AcAgCl4 (C2/m, No. 12) | r2SCAN+rVV10 | occupied Cl 3p band center relative to the valence band maximum: -2.81 eV
BiBr2Cl (C2/m, No. 12) | r2SCAN+rVV10 | occupied Cl 3p band center relative to the valence band maximum: -2.01 eV
K2GeTe5 (I4/mcm, No. 140) | r2SCAN+rVV10 | occupied Te 5s band center relative to the valence band maximum: -10.88 eV | 5p orbital population per Te atom (occupied states): 4.4 | occupied Te 5p band center relative to the valence band maximum: -2.41 eV
Na2HgSnTe4 (C2, No. 5) | r2SCAN+rVV10 | occupied Te 5s band center relative to the valence band maximum: -10.51 eV | 5p orbital population per Te atom (occupied states): 4.7 | occupied Te 5p band center relative to the valence band maximum: -1.62 eV
C13H14Cl2SiZr (P-1, No. 2) | r2SCAN+rVV10 | occupied Cl 3p band center relative to the valence band maximum: -2.17 eV
CsCdNpTe3 (Cmcm, No. 63) | r2SCAN+rVV10 | occupied Np 5f band center relative to the valence band maximum: -0.79 eV | 5s orbital population per Te atom (occupied states): 1.8 | occupied Te 5s band center relative to the valence band maximum: -11.03 eV | 5p orbital population per Te atom (occupied states): 4.8 | occupied Te 5p band center relative to the valence band maximum: -2.39 eV
ordered GdI0.5Cl2.5 (Pm, No. 6) | r2SCAN+rVV10 | occupied Cl 3p band center relative to the valence band maximum: -2.67 eV
BiNiIn2S6 (P21/m) | r2SCAN+rVV10 | occupied In 5s band center relative to the valence band maximum: -6.17 eV | 5p orbital population per In atom (occupied states): 1.6 | 3p orbital population per S atom (occupied states): 4.6 | occupied S 3p band center relative to the valence band maximum: -2.48 eV
Tl2Ag2TiSe4 (C222, No. 21) | r2SCAN+rVV10 | occupied Ti 3d band center relative to the valence band maximum: -2.23 eV | 4p orbital population per Se atom (occupied states): 4.6 | occupied Se 4p band center relative to the valence band maximum: -2.53 eV
CsUH2Br8 (P-1, No. 2) | r2SCAN+rVV10 | occupied H 1s band center relative to the valence band maximum: -5.08 eV | 4p orbital population per Br atom (occupied states): 5.2 | occupied Br 4p band center relative to the valence band maximum: -1.69 eV
Cs2CeAg2Se4 (C2/m, No. 12) | r2SCAN+rVV10 | occupied Ce 4f band center relative to the valence band maximum: -1.03 eV | 4p orbital population per Se atom (occupied states): 4.8 | occupied Se 4p band center relative to the valence band maximum: -2.13 eV
Zn2In2S5 (P6_3mc, No. 186) | r2SCAN+rVV10 | occupied S 3p band center relative to the valence band maximum: -3.48 eV
Tl3Bi2SbTe6 (C2/m, No. 12) | r2SCAN+rVV10 | occupied Te 5p band center relative to the valence band maximum: -2.47 eV
Rb3Sr2NpSe6 (C2/m) | r2SCAN+rVV10 | occupied Se 4p band center relative to the valence band maximum: -1.27 eV
ordered Mg0.5Cd0.5SnAs2 (I-4, No. 82) | r2SCAN+rVV10 | occupied As 4s band center relative to the valence band maximum: -10.54 eV | 4p orbital population per As atom (occupied states): 4.1 | occupied As 4p band center relative to the valence band maximum: -2.30 eV
Sr2Cu2NpS5 (C2/m, No. 12) | r²SCAN | occupied S 3p band center relative to the valence band maximum: -3.09 eV
RbCaPuBr6 (P-31c, No. 163) | r2SCAN+U | occupied Br 4p band center relative to the valence band maximum: -1.96 eV
Fr2AgSbI6 (Fm-3m, No. 225) | r2SCAN+rVV10 | occupied I 5p band center relative to the valence band maximum: -2.18 eV
Cs2SnI2Cl4 (I4/mmm, No. 139) | r2SCAN+rVV10 | occupied I 5p band center relative to the valence band maximum: -0.88 eV | 3p orbital population per Cl atom (occupied states): 5.5 | occupied Cl 3p band center relative to the valence band maximum: -2.17 eV
Na2Ag2ThTe4 (C2/m) | r2SCAN+rVV10 | occupied Te 5s band center relative to the valence band maximum: -10.92 eV | 5p orbital population per Te atom (occupied states): 4.7 | occupied Te 5p band center relative to the valence band maximum: -2.39 eV
CaGa2Te4 (I-4, No. 82) | r2SCAN+rVV10 | occupied Te 5p band center relative to the valence band maximum: -1.73 eV
RbKSiS3 (C2/m, No. 12) | r2SCAN+rVV10 | occupied S 3p band center relative to the valence band maximum: -1.68 eV
PbTe (I4/mmm) | r2SCAN+rVV10 | occupied Te 5p band center relative to the valence band maximum: -2.36 eV
CsNiPS4 (I4/mcm, No. 140) | r2SCAN+rVV10 | occupied S 3p band center relative to the valence band maximum: -3.35 eV
AgAsSe2 (P3m1) | r2SCAN+rVV10 | occupied Se 4p band center relative to the valence band maximum: -3.48 eV
Cs4SnS4 (P42/nmc) | r2SCAN+rVV10 | occupied S 3p band center relative to the valence band maximum: -0.87 eV
Na4Cr3NpS8 (R-3m, No. 166) | r²SCAN | occupied S 3p band center relative to the valence band maximum: -3.63 eV
NaTlHgCl4 (P2_1/m, No. 11) | r2SCAN+rVV10 | occupied Cl 3p band center relative to the valence band maximum: -1.64 eV
KTlCdCl4 (P21/m) | r2SCAN+rVV10 | occupied Cd 4d band center relative to the valence band maximum: -6.85 eV | 3p orbital population per Cl atom (occupied states): 5.6 | occupied Cl 3p band center relative to the valence band maximum: -1.39 eV
Fr2YbAgCl6 (Fm-3m, No. 225) | r2SCAN+rVV10 | occupied Cl 3p band center relative to the valence band maximum: -2.14 eV
Ba3AgNbS6 (R-3c, No. 167) | r2SCAN+rVV10 | occupied S 3p band center relative to the valence band maximum: -2.09 eV
LaZnInTe3 (P21/m) | r2SCAN+rVV10 | occupied In 5s band center relative to the valence band maximum: -3.29 eV | 5p orbital population per In atom (occupied states): 1.1 | 5s orbital population per Te atom (occupied states): 1.7 | occupied Te 5s band center relative to the valence band maximum: -10.84 eV | 5p orbital population per Te atom (occupied states): 4.6 | occupied Te 5p band center relative to the valence band maximum: -2.27 eV